SiH2I2 adsorbed on silicon (100)-(2×1) terminated with one F per dimer atom (coverage 0.85 per nm², reacted: split into SiH2FI (with F from the surface, unbound) and I (on Si), 1 I-Si bond opened) was studied in RPBE-D3//r²SCAN+rVV10 (remark: not checked against measurements; other products may be lower), where its reactive adsorption energy relative to the gas-phase molecule (negative = exothermic) equals -0.65 eV.
Within LAK on r²SCAN geometries, a Zn atom (bonded to 4 O; 3.78 Å from the defect) at an O vacancy holding two H (charge +2; as one H on metal and a hydroxyl; the missing O was bonded to 1 In, 1 Ga and 2 Zn; nearest metals Zn at 1.8 Å, Zn at 2.0 Å, Ga at 2.2 Å, In at 2.9 Å and Zn at 3.3 Å) in amorphous mixed oxide of indium, gallium and zinc in the atomic proportions 2:1:2 (remark: such values missed their lab check; a learned potential made the glass) is found to have a ⁶⁷Zn C_Q of 16.9 MHz.